Simulation summary

1. α-cristobalite SiO2(101) with 4.9 single silanols per nm², Si atom (in a molecule with no bond to the surface; bonded to 2 O and 2 C) of intact adsorbed SiMe2(OMe)2, coverage 0.61 per nm²: r2SCAN on r2SCAN+rVV10 geometries Bader charge of Si (ground state) 2.99 e, Bader charge of Si (with the core hole, counting its charge) 2.56 e, adsorbate's gain of Bader electrons with the core hole (which overstates the charge transfer) 0.06